GGA-PBE predicts that ordered Cs0.5Rb0.5Au [P-3m1, trigonal] has a density of 5.29 g cm⁻³, a formation energy with respect to competing phases of 34 meV per atom and a cohesion energy of 2.16 eV/atom.
r2SCAN+rVV10 gives Sr3Ga2P4 [C2/c, monoclinic] a density of 3.94 g cm⁻³, a formation energy with respect to competing phases of -15 meV per atom and a cohesion energy of 3.96 eV/atom. As measured, it has a density of 3.931 g/cm³ (monoclinic, single crystal, 200 K, X-ray density).
r2SCAN+rVV10 gives Rb3Mo7S14Cl3 [P1, triclinic] a density of 4.14 g cm⁻³ and a formation energy with respect to competing phases of 46 meV per atom.
rev-vdW-DF2 predicts that CsRbO [R-3m, rhombohedral] has a density of 4.22 g cm⁻³ and a formation energy with respect to competing phases of 13 meV per atom.
r2SCAN+rVV10 gives ordered CuI0.25Br0.75 [Amm2, orthorhombic] a density of 5.43 g cm⁻³ and a cohesion energy of 3.05 eV/atom.
r²SCAN predicts that InVMoO7 [R-3, rhombohedral] has a density of 3.28 g cm⁻³, a formation energy with respect to competing phases of 38 meV per atom and a cohesion energy of 5.42 eV/atom.
r²SCAN predicts that Ti2Pt [I4/mcm, tetragonal] has a density of 9.42 g cm⁻³, a formation energy with respect to competing phases of 117 meV per atom, a cohesion energy of 5.71 eV/atom and a DOS at EF of 0.92 per eV per atom.
r²SCAN gives BaTi(PO4)2 [C2/m] a density of 3.74 g cm⁻³, a formation energy with respect to competing phases of -46 meV per atom and a cohesion energy of 5.99 eV/atom.
GGA-PBE gives Sc3SnB [Pm-3m, cubic] a density of 4.36 g cm⁻³, a cohesion energy of 4.97 eV/atom and a DOS at EF of 0.29 per eV per atom.
r²SCAN gives Sc3FeC4 [Immm] a density of 4.41 g cm⁻³, a formation energy with respect to competing phases of -15 meV per atom, a cohesion energy of 6.40 eV/atom and a DOS at EF of 0.40 per eV per atom.
r2SCAN+U predicts that LiCoMnO4 [Imma, orthorhombic] has a density of 4.73 g cm⁻³ and a formation energy with respect to competing phases of -33 meV per atom.
PBE+U predicts that AgCoF5 [C2/c, monoclinic] has a density of 4.18 g cm⁻³.
vdW-DF2 gives (H3PO)(PI3) [P1, triclinic] a density of 3.24 g cm⁻³.
r2SCAN+rVV10 gives NiO [Fm-3m] a density of 6.94 g cm⁻³ and a cohesion energy of 5.09 eV/atom. In experiments on it, the density is 6.67 g/cm³ (cubic, 298 K) and the cohesive energy is 4.7237 eV per atom (cubic, 0 K).
r2SCAN+rVV10 predicts that Cs2AgAuCl6 [I4/mcm, tetragonal] has a density of 4.39 g cm⁻³, a formation energy with respect to competing phases of 101 meV per atom and a cohesion energy of 2.92 eV/atom.
r²SCAN predicts that Rh4AgZn5 [P4/m, tetragonal] has a density of 10.29 g cm⁻³, a formation energy with respect to competing phases of -4 meV per atom, a cohesion energy of 3.61 eV/atom and a DOS at EF of 0.37 per eV per atom.